Computed values

rev-vdW-DF2 gives the reaction H2* → 2 H* on Al/Sc-terminated Al3Sc(111) precovered with 13.8 Al per nm² (cell cross-section 1.16 nm^2) (remark: this method missed its lab check on clean surfaces' barriers; only an estimate, as no saddle converged; it binds differently on the clean surface) an energy of the transition state less that on the clean surface, both relative to the gas of 0.47 eV.
ωB97M-V without VV10//ωB97X-D3(BJ) predicts that gaseous OsBr2 (name: osmium dibromide) has a dipole moment of 0.01 D.
CCSD(T)//ωB97X-D3(BJ) gives gaseous InMeI (name: iodo(methyl)indium) (remark: not checked against measurements; probably a little low, as the bonds to iodine come out too short) a vertical electron affinity of 1.74 eV and an anion vertical detachment energy of 2.52 eV.
r2SCAN gives polar orthorhombic HfO2 with Te substituting for 3.12% of the cations (stress-free cell, one SQS of composition Hf31TeO64, uniform +P to -P reversal, polar ↔ spacer layers) (remark: the same calculation in r2SCAN+rVV10 missed its lab check; real films switch at far lower fields) an intrinsic coercive field from the path's steepest slope (forward) of 19.5 MV/cm and an intrinsic coercive field from the path's steepest slope (backward) of 19.3 MV/cm.
LAK gives Ag (r²SCAN geometry) a ballistic conductance per area (across the (001) plane) of 0.855 ×10¹⁵ S/m², a ballistic conductance per area (across the (110) plane) of 0.907 ×10¹⁵ S/m² and a ballistic conductance per area (across the (111) plane) of 0.868 ×10¹⁵ S/m².
transition-state theory on r2SCAN+rVV10 predicts that the reaction Al-O + H2O → Al-OH + H-O of one molecule with one Al-O bond in amorphous-phase HfAl2O5 (for a representative 1.77 Å bond between the Al under attack (bound to 4 O) and the leaving-group O (bound to 2 Al and 1 Hf, at 113° and 142° to the bond)) (remark: not checked against measurements; a learned potential made the glass; other bonds change too; the search is unsure in glasses with a metal; includes the molecule's move from another atom, where it may react more easily; rough, as the saddle's unstable mode wasn't resolved; the attacked bond doesn't fully break; a higher saddle may lie on the way; no tunnelling or back reaction) has a log10 of the rate constant in s⁻¹ (once the molecule is beside the bond, 400 °C) of 6.9 and a log10 of the rate constant in s⁻¹ (once the molecule is beside the bond, 900 °C) of 9.4.
r2SCAN with HSE06 band edges gives B in an interstitial position in fluorite CaF2 (at the chemical-potential limit giving the lowest formation energy, Δμ(B) = 0 eV (elemental reference)) (remark: a lower state may be missing; an unsure finite-size correction; not checked against measurements) a formation energy with Fermi level at valence band top (charge +3) of -10.71 eV, a formation energy with Fermi level at valence band top (charge -3) of 30.80 eV and a formation energy with Fermi level in mid gap of 3.45 eV.
LAK on r2SCAN geometries predicts that a Ga atom (bonded to 4 O; 3.15 Å from the defect) at interstitial H (charge -1; as H on metal; nearest metals Ga at 1.5 Å, In at 3.0 Å, In at 3.0 Å, Ga at 3.1 Å and Ga at 3.2 Å) in amorphous In-Ga oxide (In:Ga = 1:2) (remark: such values missed their lab check; a learned potential made the glass; usually not the lowest form at this charge) has a quadrupole coupling C_Q of ⁷¹Ga of -10.9 MHz.
HSE06 on r2SCAN geometries gives the Si vacancy at the 30° Shockley partial dislocation in cubic Si (Fd-3m, No. 227) (Burgers vector 1/6⟨112⟩, line along ⟨110⟩, glide plane (111), core structure: glide set, with its core atoms paired along the line, one defect per 15.4 Å of line) (remark: the same calculation in r2SCAN missed its lab check) a binding energy to the dislocation (positive if they attract, charge 0) of 1.83 eV and a binding energy to the dislocation (positive if they attract, charge -1) of 1.60 eV.
ωB97M-V//ωB97X-D3(BJ) predicts that gaseous NiCl2(py) (name: dichloro(pyridine)nickel) has a ground-state spin multiplicity of 3.
harmonic transition-state theory on r2SCAN+rVV10//rev-vdW-DF2 predicts that HfNCl2(ads) → HfCl2(ads) + N(ads) on HfN(100) (Hf/N termination) (remark: the same calculation in rev-vdW-DF2 missed its lab check on barriers; the program warned about an electronic state) has a log10 of the forward rate constant in s⁻¹ (200 °C) of -19.8, a log10 of the forward rate constant in s⁻¹ (300 °C) of -14.1, a log10 of the forward rate constant in s⁻¹ (400 °C) of -10.1 and a log10 of the backward rate constant in s⁻¹ (300 °C, per site at unit coverages) of 6.0.
r2SCAN gives a Zn atom (bonded to 4 O at 1.91 to 2.13 Å) in non-crystalline In–Ga–Zn oxide with [In]:[Ga]:[Zn] = 2:2:1 (pristine, quenched model 5) (remark: such values missed their lab check; a learned potential made the glass) a quadrupole coupling C_Q of ⁶⁷Zn of -20.4 MHz and a field-gradient asymmetry η of 0.85.
r2SCAN with HSE06 band edges gives a Pb dopant on a Zr site in triclinic ordered Hf0.5Zr0.5O2 (P-1, No. 2) (chemically ordered alloy) (remark: a further charge may be stable) a highest stable charge of 0.00 e and a lowest stable charge of -2 e.
r2SCAN predicts that a free-standing 1.24 nm thick (111) film of Cu (Fm-3m) (6 atomic layers, with 9 N atoms/nm² adsorbed in an ordered layer on the top face) (remark: the adsorbed layer is unstable against desorbing as molecules) has a largest atomic magnetic moment of 0.00 μB.
r2SCAN with spin–orbit coupling gives rhombohedral LaIr3 (R-3m, No. 166) (r²SCAN geometry) a product ρλ of resistivity and mean free path (constant mean free path, along a) of 22.2 ×10⁻¹⁶ Ω m², a product ρλ of resistivity and mean free path (constant mean free path, along c) of 24.5 ×10⁻¹⁶ Ω m² and a product ρλ of resistivity and mean free path (constant mean free path, from the conductivity's mean over directions) of 22.9 ×10⁻¹⁶ Ω m².
PBEsol ΔSCF on r2SCAN+rVV10 geometries predicts that a surface Hf atom (bonded to 6 O, and to S of the adsorbate; 1.8 Å below the adsorbate-free surface's top heavy atom) beside intact adsorbed EtSH on hydroxylated monoclinic HfO2(-111), with 2.3 terminal OH and 2.3 bridging OH per nm² (coverage 0.76 per nm²) (remark: its lab check passed, but had no case like this; its calibration, in a metal, may not carry over; less sure for a transition metal in a compound) has a core-level Hf 4f7/2 binding energy (from the vacuum level of the adsorbate-free surface, calibrated to one measured line) of 21.07 eV.